Calculated properties

crystal	case	method	O–N bond length [angstrom]	O–Cu bond length to the surface [angstrom]	vertical offset Δz from the highest non-H atom of the pre-adsorption surface [angstrom]
clean Cu(111)	O atom (bonded to N, and to Cu of the surface) of intact adsorbed Co(CO)3(NO), θ = 1.14 nm⁻²	r2SCAN+rVV10	1.29	2.03	1.9